r2SCAN+rVV10 gives BCl3 adsorbed on AlN(0001) with 3/4 ML F (three F per four top Al atoms) (associative (non-dissociative) adsorption at 1.00 nm⁻²) (remark: the slab has an unscreened polarization field; a bond of the surface opens) a shortest adsorbate–surface Cl–Al distance of 2.30 angstrom, a shortest adsorbate–surface B–F distance of 1.46 angstrom and a largest-magnitude change in B-Cl bond length on adsorption (signed) of 0.197 angstrom.